HSE06 hybrid DFT predicts that TbAlSi2O7 (space group P21/c) (remark: 4f levels left out) has a computed band-gap energy of 6.92 eV.
r2SCAN+rVV10 gives the KGaSb4 (001) surface (space group #62) (remark: may be polar) an E_surf of 0.55 J/m2.
r2SCAN meta-GGA predicts that the T′-phase lanthanum cuprate (105) surface has an E_surf of 0.96 J/m2.
r2SCAN meta-GGA predicts that a neutral N vacancy in Hf5ZrN5 (space group C2/m) has a vacancy formation energy of the most electronegative element of 3.69 eV and a net magnetic moment of the vacancy supercell relative to the pristine supercell of 0.00 μ_B.
r2SCAN meta-GGA gives a C interstitial defect in MoPd12 (space group #204) a change in total cell magnetisation on addition of one carbon atom of 0.00 μ_B.
r2SCAN+rVV10 predicts that Mo3Ni3N (space group #227) (remark: the magnetic order is undecided) has a total magnetic moment per atom of 0.00 μB/atom.
r2SCAN+U predicts that MnVO4 (space group #15) has a volume of 12.2 Å^3/atom.
r2SCAN meta-GGA predicts that CrMn8Ni9Al18 (space group C2/m) has a largest atom-resolved magnetic moment of 3.00 μ_B, a μ_0M of 0.63 T, an absolute spin polarisation at the Fermi level of 2 % and an E(lowest non-FM order) − E(FM) of 13 meV per magnetic atom.
r2SCAN+rVV10 gives the (0001) surface of Na2Pb3S4 (space group R-3m) an ionization potential (semilocal DFT) of 2.74 eV and a semilocal electron affinity χ = E_vac − E_C of 1.53 eV.
r2SCAN meta-GGA predicts that TiVC2 (space group #166) has a ρ of 5.39 g/cc, a ΔE vs. competing phases of 25 meV per atom, a cohesive energy of 6.91 eV atom⁻¹ and a DOS(E_F) of 0.40 per eV per atom.
r2SCAN meta-GGA gives YHf3N4 (space group Cmmm) a computed band-gap energy of 0.00 eV.
DFT (PBEsol) predicts that Zr3V3C (space group #227) (compare: mixture) has a volume V from the PBE functional revised for solids (PBEsol) of 15.78 Å^3/atom, an energy of formation ΔE_f (GGA-PBEsol) of -0.223 eV atom⁻¹ and a PBEsol max. site moment of 0.00 μ_B.
r2SCAN meta-GGA gives the Ta3B2 (310) surface (space group #127) an E_vac − E_F of 4.26 eV.
r2SCAN meta-GGA gives the CaLaAl (11-24) surface (space group #194) an E_surf of 0.94 J/m2.
r2SCAN meta-GGA gives PuCoSi2 (space group P21/m) a ρ of 9.17 g/cc, a ΔE vs. competing phases of 17 meV per atom, a cohesive energy of 4.97 eV atom⁻¹ and a DOS(E_F) of 0.66 per eV per atom.
r2SCAN meta-GGA predicts that the UCoGe (211) surface (space group #62) has an E_vac − E_F of 3.64 eV.
r2SCANh gives Al16Si8Se7S (space group #82) a volume of 23.1 Å^3/atom.
DD-r2SCANH with spin-orbit coupling gives Cd2Si2AsP3 (space group #5) a computed band-gap energy of 1.95 eV.
r2SCAN+rVV10 predicts that the (111) surface of ZrZnAl2 (space group P4/mmm) has an E_vac − E_F of 4.50 eV.
HSE06 hybrid DFT gives BaCaGa4O8 (space group #44) a computed direct gap E_g^dir of 4.96 eV.
r2SCAN meta-GGA predicts that the Ta11MoSi24 (130) surface (space group #5) has an E_surf of 2.29 J/m2.
r2SCAN meta-GGA gives the Rh5CdGa4 (105) surface (space group #123) an E_surf of 1.55 J/m2.
r2SCAN meta-GGA predicts that the Ra3Co2O7 (100) surface (space group #13) has a ΔE_H* (anion site) of -1.96 eV.
r2SCAN meta-GGA predicts that ScAu2Al (space group #225) has a compression modulus of 129 GPa.
RPBE gives the (123) surface of Cu5Au6 (space group Immm) an E_surf of 0.69 J/m2.
r2SCAN meta-GGA gives PrCu2Si (space group Cmcm) an elastic shear modulus of 38 GPa and a Young's modulus E of 100 GPa.
r2SCAN meta-GGA gives the Cu4Te3Se (001) surface (space group #25) an E_surf of 0.05 J/m2.
r2SCAN+U+rVV10 predicts that CoAs2O6 (space group P-31m) has a compression modulus of 176 GPa.
the study of a defect in DD-RSH-CAM (on r2SCAN's structures) predicts that a N interstitial defect in GaAlP2 (space group #115) has a donor level below the CBM (DD-RSH-CAM) of 2.08 eV, a DD-RSH-CAM acceptor transition level of the defect relative to the valence band maximum of 1.51 eV and a min(E_T − E_V, E_C − E_T) for the deepest defect level in DD-RSH-CAM of 0.89 eV.
r2SCAN meta-GGA gives Ca2NiN2 (space group I4/mmm) a largest atom-resolved magnetic moment of 1.09 μ_B, a μ_0M of 0.00 T and an E(lowest non-FM order) − E(FM) of -61 meV per magnetic atom.
r2SCAN meta-GGA predicts that HfTeO5 (space group P21/c) has an E_form of -2.15 eV atom⁻¹.
r2SCAN meta-GGA predicts that CsSr2Nb3O10 (space group #123) has an elastic shear modulus of 54 GPa and a Young's modulus E of 137 GPa.